Mg$_{15}$PbS$_{32}$Zn$_{16}$ in I$\bar{4}$m2 by r2SCANh -> total magnetic moment per atom 0.0 μB per atom
CdCsSmTe$_{3}$ in Cmcm by r2SCAN+rVV10 (remark: 4f moments left out) -> total magnetic moment per atom 0.0 μB per atom
AsCoHNd in P4/nmm by DFT (r2SCAN) (remark: 4f moments left out; the magnetic order is undecided) -> total magnetic moment per atom 0.2 μB per atom
carbon dioxide in P4$_{2}$/mnm by r2SCAN+rVV10 -> total magnetic moment per atom 0.0 μB per atom
Cu3Se2S in Cmcm by DFT (r2SCAN) -> total magnetic moment per atom 0.0 μB per atom
Ge$_{3}$Y$_{4}$ in I$\bar{4}$3d by DFT-PBEsol -> total magnetic moment per atom 0.0 μB per atom
Lu12NbSb3O28 in C2/m by r2SCANh -> total magnetic moment per atom 0.0 μB per atom
B1 yttrium(III) nitride by hybrid DFT (HSE06) -> total magnetic moment per atom 0.0 μB per atom
Co$_{2}$SiZn in P4/mmm by DFT-PBEsol -> total magnetic moment per atom 0.0 μB per atom
CaGaLiN$_{2}$ in P2$_{1}$/c by DFT (r2SCAN) -> total magnetic moment per atom 0.0 μB per atom
CaMo$_{2}$O$_{4}$ in Fd$\bar{3}$m by r2SCAN+U+rVV10 -> total magnetic moment per atom 0.0 μB per atom
Cu$_{3}$Rh in I4/mmm by DFT (r2SCAN) -> total magnetic moment per atom 0.0 μB per atom
Ti5InAl4 in P4/mmm by DFT (r2SCAN) -> total magnetic moment per atom 0.0 μB per atom
O$_{12}$SnV$_{4}$ in C2/c by DFT (r2SCAN) -> total magnetic moment per atom 0.0 μB per atom
Pd$_{2}$TiZn in I4/mmm by DFT (r2SCAN) -> total magnetic moment per atom 0.0 μB per atom
AlTeY$_{2}$ in Cmcm by DFT (r2SCAN) -> total magnetic moment per atom 0.0 μB per atom
Au$_{5}$Er$_{2}$Pd$_{5}$ in C2/m by DFT (r2SCAN) (remark: 4f moments left out) -> total magnetic moment per atom 0.0 μB per atom
Li3TlCl6 in R3 by DFT (r2SCAN) -> total magnetic moment per atom 0.0 μB per atom
NaNb$_{2}$O$_{4}$ in Pbcm by DFT (r2SCAN) (remark: the magnetic order is undecided) -> total magnetic moment per atom 0.1 μB per atom
BiHfKO$_{6}$Sr in F$\bar{4}$3m by DFT (r2SCAN) -> total magnetic moment per atom 0.0 μB per atom
Cd$_{4}$SeTe$_{3}$ in I$\bar{4}$2m by DFT (r2SCAN) -> total magnetic moment per atom 0.0 μB per atom
C$_{5}$Zr$_{8}$ in R$\bar{3}$m by DFT (r2SCAN) -> total magnetic moment per atom 0.0 μB per atom
AsSr$_{2}$ in I4/mmm by r2SCAN+rVV10 -> total magnetic moment per atom 0.0 μB per atom
Co8Ni23Sn in P4/mmm by DFT (r2SCAN) (remark: the magnetic order is undecided) -> total magnetic moment per atom 1.0 μB per atom
CaRh$_{48}$W$_{15}$ in Fmm2 by DFT-PBEsol -> total magnetic moment per atom 0.0 μB per atom
CsCl-type zirconium cobalt by DFT (r2SCAN) -> total magnetic moment per atom 0.5 μB per atom
alpha-NaVO3 in C2/c by hybrid DFT (HSE06) -> total magnetic moment per atom 0.0 μB per atom
CsCl-type GdZn by DFT (r2SCAN) -> total magnetic moment per atom 3.9 μB per atom; vs measured: saturation moment per atom 3.75 μB (printed per Gd atom)
orthorhombic PtSi in Pnma by r2SCAN+rVV10 -> total magnetic moment per atom 0.0 μB per atom
AuMo7Se16 in P1 by r2SCAN+rVV10 (remark: the magnetic order is undecided) -> total magnetic moment per atom 0.0 μB per atom
Ba24CrTe15O72 in P3m1 by DFT (r2SCAN) -> total magnetic moment per atom 0.0 μB per atom
Mn$_{2}$Ni$_{5}$Si in Pbam by DFT (r2SCAN) -> total magnetic moment per atom 1.3 μB per atom